Computed values

cubic inverse perovskite Ca3GeO, +1.5% uniaxial deformation along [001] | HSE | lowest q = 0 optical phonon frequency ν_opt (minus sign if imaginary) 100.9 cm⁻¹
BaSrCdAs2 (Cmc21), -2% biaxial strain in the (001) plane | GGA-PBEsol | lowest q = 0 optical phonon frequency ν_opt (minus sign if imaginary) 61.66 cm⁻¹
TaNbTi2C3 (R3m) | GGA-PBEsol | lowest q = 0 optical phonon frequency ν_opt (minus sign if imaginary) 85.98 cm⁻¹
MgLu3O (Pm-3m), biaxially strained by +3% in the (111) plane, cell otherwise fixed | r²SCAN | lowest q = 0 optical phonon frequency ν_opt (minus sign if imaginary) 96.13 cm⁻¹
CTe2 (Pa-3) | rev-vdW-DF2 (remark: doubtful: the result may have an error that comes from the set-up or the analysis) | lowest q = 0 optical phonon frequency ν_opt (minus sign if imaginary) -129.7 cm⁻¹
YGa6AlN8 (P-42m) | PET-OMAD-S (machine-learned potential) | lowest q = 0 optical phonon frequency ν_opt (minus sign if imaginary) 112.4 cm⁻¹ | average lattice thermal conductivity at room temperature 39.59 W m⁻¹ K⁻¹ | κph(300 K) perpendicular to the c axis 44.75 W m⁻¹ K⁻¹ | c-axis lattice thermal conductivity at room temperature 29.26 W m⁻¹ K⁻¹ | mean phonon thermal conductivity κph at room temperature, excluding phonon-isotope scattering 41.29 W m⁻¹ K⁻¹
MgAgInGa (Cm) | GGA-PBEsol | lowest q = 0 optical phonon frequency ν_opt (minus sign if imaginary) 85.53 cm⁻¹ | electron-phonon coupling parameter 0.474 | electron MFP at room temperature 11.34 nm
HfNb2Si2C5 (P3m1) | SevenNet-0 (machine-learned potential) | lowest q = 0 optical phonon frequency ν_opt (minus sign if imaginary) 41.35 cm⁻¹